Simulation summary

Calculations on rhodium cluster containing 2 atoms on alpha-cristobalite SiO$_2$(101), single silanol density 4.9 per nm² (lowest form found, unreacted with the surface) with r2SCAN+rVV10 (remark: this method missed its lab check; rests on an intact structure that is metastable against reacting with the surface) yield a formation energy per atom relative to the bulk metal of 3.86 eV and an E$_b$/n relative to isolated gas-phase atoms (positive = bound) of 1.93 eV.
With DFT-PBEsol, we obtain for a 3-atom Cu cluster on TiN(111), with a full layer of O in the places of the next N, and H on one O in three (lowest form found, unreacted with the surface) (remark: the same calculation in r2SCAN+rVV10 missed its lab check; an idealized termination) a formation energy per atom relative to the bulk metal of 1.80 eV and an E$_b$/n relative to isolated gas-phase atoms (positive = bound) of 2.28 eV.
Calculations on 2-atom Ir nucleus on a substrate-free MoS$_2$ monolayer with one S vacancy for every 16 top S sites (lowest form found, unreacted with the surface) with r2SCAN+rVV10 (remark: this method missed its lab check) yield a formation energy per atom relative to the bulk metal of 2.54 eV and an E$_b$/n relative to isolated gas-phase atoms (positive = bound) of 5.03 eV.
Calculations on an adsorbed molybdenum cluster of 3 atoms on clean RuO$_2$(110) (lowest form found, unreacted with the surface) with DFT-PBEsol (remark: the same calculation in r2SCAN+rVV10 missed its lab check; rests on an intact structure that is metastable against reacting with the surface; the slab's magnetism may be an artefact) yield a formation energy per atom relative to the bulk metal of 0.77 eV and an E$_b$/n relative to isolated gas-phase atoms (positive = bound) of 6.35 eV.
With rev-vdW-DF2, we obtain for the Ru_6 cluster on the clean wurtzite ZnO(10$\bar{1}$0) surface (lowest form found, unreacted with the surface) (remark: the same calculation in r2SCAN+rVV10 missed its lab check) a formation energy per atom relative to the bulk metal of 2.17 eV, an E$_b$/n relative to isolated gas-phase atoms (positive = bound) of 4.99 eV and a splitting energy into 3-atom + 3-atom adsorbed clusters of 5.03 eV.
With r2SCAN+rVV10, we obtain for Co ad-cluster of 3 atoms on Ir(111) (lowest form found, unreacted with the surface) (remark: this method missed its lab check; the reference is hcp Co, though this method puts fcc lower) a formation energy per atom relative to the bulk metal of 0.59 eV.
With r2SCAN+rVV10, we obtain for a 6-atom Ru cluster on bare β-Mo2N(001) (lowest form found, unreacted with the surface) (remark: this method missed its lab check; a larger cell may hold a lower, longer shape; the slab's magnetism may be an artefact) a formation energy per atom relative to the bulk metal of 1.24 eV and an E$_b$/n relative to isolated gas-phase atoms (positive = bound) of 5.43 eV.
With DFT-PBEsol, we obtain for Ti 6-mer on Si(111) with a complete CH$_3$ termination of one CH$_3$ on every top Si atom (lowest form found, unreacted with the surface) (remark: the same calculation in r2SCAN+rVV10 missed its lab check; may include a change of the surface itself; rests on an intact structure that is metastable against reacting with the surface) a formation energy per atom relative to the bulk metal of 2.40 eV, an E$_b$/n relative to isolated gas-phase atoms (positive = bound) of 3.42 eV, a splitting energy into 4-atom + 2-atom adsorbed clusters of 2.81 eV and a splitting energy into 3-atom + 3-atom adsorbed clusters of 5.27 eV.